## MnCoPd6 (No. 123)
r2SCAN results
V/N: 14.5 Å^3/atom

## PbO (No. 87)
r²SCAN+rVV10 results
electron effective mass for density of states calculations: 0.81 mₑ
effective density of states in the conduction band at 300 K: 1.8e+19 per cm³
spacing of the two lowest CBs: 1.27 eV
valence-band hole effective mass: 0.69 mₑ
mdh*: 1.9 mₑ
VB effective density of states at 300 K: 6.7e+19 per cm³

## TiPt2Zn (No. 139)
r2SCAN results
imaginary part of the interband dielectric function at 3 eV: 20
imaginary part of the interband dielectric function at 5 eV: 9.8

## Sc3ZrC2Se2 (No. 156)
r2SCAN results
scandium 3d density of states at the Fermi energy per eV per scandium atom: 0.49
zirconium 4d density of states at the Fermi energy per eV per zirconium atom: 0.65
carbon 2p density of states at the Fermi energy per eV per carbon atom: 0.062
selenium 4p density of states at the Fermi energy per eV per selenium atom: 0.054

## Ag2CuNiF6 (No. 14)
r²SCAN+U shifted to the HSE06 gap results
principal index of refraction at λ = 589 nm with vibration direction 22° from c: 1.66
refractive index along the b axis at 589 nm: 1.71
refractive index n at 11° from [100] (λ = 589 nm): 1.72

## CoAu2F8 (No. 12)
r²SCAN+U+rVV10 results
total DOS at the Fermi energy calculated with SOC: 0.16 per eV per atom

## YCu2Al4 (No. 62)
r2SCAN results
imaginary part of the interband dielectric function at 3 eV: 24
imaginary part of the interband dielectric function at 5 eV: 6.1

## K2ZrSe2S (No. 15)
r²SCAN+rVV10 results
K 3p orbital occupancy per atom: 6.0
occupied K 3p band centre relative to the VBM: -13.32 eV
Zr 4d orbital occupancy per atom: 2.7
Se 4p orbital occupancy per atom: 4.9
occupied Se 4p band centre relative to the VBM: -1.73 eV
S 3p orbital occupancy per atom: 4.9